Computed values

Crystal  Case  Theory  Remark  Result
amorphous InGaZnO4 (cooled at 270 K/ps)  Ga atom (bonded to 4 O at 1.82 to 1.89 Å), defect-free, quenched sample 2  LAK on r²SCAN geometries  such values missed their lab check; a learned potential made the glass  quadrupole coupling C_Q of ⁷¹Ga 15.0 MHz
a-In–Ga–Zn–O with cation ratio In:Ga:Zn = 3:1:2  O atom (bonded to 4 In; 3.90 Å from the defect) at an O vacancy (charge +2; the missing O was bonded to 2 In and 2 Zn; nearest metals Zn at 2.1 Å, In at 2.4 Å, In at 2.5 Å, Zn at 2.5 Å and In at 3.2 Å)  LAK on r²SCAN geometries  such values missed their lab check; a learned potential made the glass  quadrupole coupling C_Q of ¹⁷O -3.01 MHz